Computed values

Formula & Symmetry & Case & Method & Theoretical E_gap [eV] \\
\hline
Ge4 Ni1 Pt3 Zr4 & Pm & -1.5% uniaxial strain along [010] & r2SCAN meta-GGA & 0.00 \\
O6 Pb2 Ta1 Zr1 & Fm-3m & - & r2SCAN meta-GGA & 0.00 \\
Co1 Ni1 Ru1 & P3m1 & - & PBEsol+DMFT & 0.00 \\
Ag2 Au1 Cu5 In6 Sn2 & Fmm2 & -1.2% biaxial strain in the (010) plane & r2SCAN meta-GGA & 0.00 \\